Calculated properties

thermal TiSi ALD (Ti(C6H6)2 → Si2H6) on the Si-terminated (210) face of TiSi (axis convention b < c < a), doses: 10 Pa for 2 s then 100 Pa for 10 s, with 5 s purges; a mean-field microkinetic model on r²SCAN+rVV10//rev-vdW-DF2 (worse than guessing on published processes) (remark: this model missed its lab check; the model has no sink for the precursor's carbon, so any that stays limits growth; no growth of TiSi, with solid SiC favoured; that may be false, as this functional puts deposition too far uphill); net Si growth per cycle at 200 °C 0.00 atoms/nm²; net Ti growth per cycle at 200 °C 0.00 atoms/nm²; net Si growth per cycle at 300 °C 0.00 atoms/nm²; net Ti growth per cycle at 300 °C 0.00 atoms/nm²
thermal ALD of Ti5Si3 on Si/Ti-terminated Ti5Si3(0001) from Ti(N(CH3)2)4, then Si2Cl6, then H2, doses: 10 Pa for 2 s then 100 Pa for 10 s then 100 Pa for 10 s, with 5 s purges; a mean-field microkinetic model on r²SCAN+rVV10//rev-vdW-DF2 (worse than guessing on published processes) (remark: this model missed its lab check; the model has no sink for the precursor's carbon, so any that stays limits growth; some by-products' volatility is assumed; no growth of Ti5Si3, with solid TiCl3 favoured; that may be false, as this functional puts deposition too far uphill); net Si growth per cycle at 100 °C 0.00 atoms/nm²; net Ti growth per cycle at 100 °C 0.00 atoms/nm²